Computed values

Formula	Case	Theory	Remark	Monolayer height, measured from the uncoated surface's highest atom to the molecules' highest atom with H omitted [Å]
pristine (111) facet of Rh	ordered monolayer of the phosphonic acid C11H25O4P (R-PO(OH)2 → RPO3H* + ½ H2, R = 11-hydroxyundecyl), 4.6 × 10¹⁴ molecules/cm², 2 per cell	rev-vdW-DF2	this kind of calculation missed its lab check	15.5
bare β-Ga2O3(010)	ordered monolayer of the carboxylic acid C19H38O2 (R-COOH → RCOO* + H*, R = octadecyl, H* on a surface anion), 1.46 molecules per nm², 1 per cell	rev-vdW-DF2	this kind of calculation missed its lab check	7.3
bare tetragonal SrTiO3(001), TiO2-ended	ordered monolayer of the amine C18H39N (R-NH2 → RNH2*, R = octadecyl), 3.3 molecules per nm², 1 per cell	rev-vdW-DF2	this kind of calculation missed its lab check	15.2
pristine (110) surface of rutile SnO2	ordered monolayer of the thiol C11H22S (R-SH → RS* + H*, R = undec-10-enyl, H* on a surface anion), 2.33 × 10¹⁴ molecules/cm², 1 per cell	rev-vdW-DF2	this kind of calculation missed its lab check; sensitive to the slab's thickness	7.0
pristine (100) facet of Cu	ordered monolayer of the amine C6H7N (R-NH2 → RNH2*, R = phenyl), 4.51 × 10¹⁴ molecules/cm², 2 per cell	rev-vdW-DF2	this kind of calculation missed its lab check; not every molecule is bonded to the surface	5.9
clean AlN(10-10) surface	ordered monolayer of the carboxylic acid C9H18O2 (R-COOH → RCOO* + H*, R = octyl, H* on a surface anion), 3.24 × 10¹⁴ molecules/cm², 1 per cell	rev-vdW-DF2	this kind of calculation missed its lab check	8.4
pristine (0001) facet of Ru	ordered monolayer of the phosphonic acid C18H39O3P (R-PO(OH)2 → RPO3* + H2, R = octadecyl), 3.97 × 10¹⁴ molecules/cm², 1 per cell	rev-vdW-DF2	this kind of calculation missed its lab check	19.0
bare (001) face of tetragonal W2N adopting the β-Mo2N structure	ordered monolayer of the thiol C12H26S (R-SH → RS* + ½ H2, R = dodecyl), 5.46 × 10¹⁴ molecules/cm², 1 per cell	rev-vdW-DF2	this kind of calculation missed its lab check	15.9
pristine (-111) facet of monoclinic-phase ZrO2	ordered monolayer of the phosphonic acid C7H9O3P (R-PO(OH)2 → RPO3H* + H*, R = benzyl, H* on a surface anion), 2.25 × 10¹⁴ molecules/cm², 1 per cell	rev-vdW-DF2	this kind of calculation missed its lab check; protons moved, so the layer isn't quite the equation's product	3.7
bare w-ZnO(10-10)	ordered monolayer of the phosphonic acid C6H2F5O3P (R-PO(OH)2 → RPO3H* + H*, R = pentafluorophenyl, H* on a surface anion), 2.39 × 10¹⁴ molecules/cm², 2 per cell	rev-vdW-DF2	this kind of calculation missed its lab check; protons moved, so the layer isn't quite the equation's product	6.9
pristine (110) surface of rutile TiO2	ordered monolayer of the amine C4H11N (R-NH2 → RNH2*, R = butyl), 2.61 × 10¹⁴ molecules/cm², 1 per cell	rev-vdW-DF2	this kind of calculation missed its lab check; sensitive to the slab's thickness	3.1
bare (1-102)-oriented α-Al2O3 substrate	ordered monolayer of the thiol C12H26S (R-SH → RS* + H*, R = dodecyl, H* on a surface anion), 4.11 × 10¹⁴ molecules/cm², 1 per cell	rev-vdW-DF2	this kind of calculation missed its lab check	12.5